First-principles data

| Crystal | Case | Theory | Remark | Log10 of the rate of crossing the barrier in s⁻¹ (from the gas at 1 Torr, per free site, 100 °C) | Log10 of the rate of crossing the barrier in s⁻¹ (from the gas at 1 Torr, per free site, 200 °C) | Log10 of the rate of crossing the barrier in s⁻¹ (from the gas at 1 Torr, per free site, 300 °C) | Log10 of the rate of crossing the barrier in s⁻¹ (from the gas at 1 Torr, per free site, 400 °C) | Log10 of the rate constant of crossing the barrier in s⁻¹ (from the adsorbed state, 100 °C) | Log10 of the rate constant of crossing the barrier in s⁻¹ (from the adsorbed state, 200 °C) |
|---|---|---|---|---|---|---|---|---|---|
| α-cristobalite SiO$_{2}$(101) surface with 4.9 single silanol groups/nm² | reaction O-InMe2* + H2Se → O-InMe(SeH)* + CH4 (co-reactant's ligand exchange; following O-H* + InMe3 → O-InMe2* + CH4; the grafted In is bonded to one O and one OH of the surface), slab area 1.63 nm² per cell | transition-state theory on rev-vdW-DF2//r2SCAN+rVV10 | r2SCAN+rVV10 missed its lab check on barriers | -2.9 | -1.9 | -1.2 | -0.7 | 1.5 | 3.6 |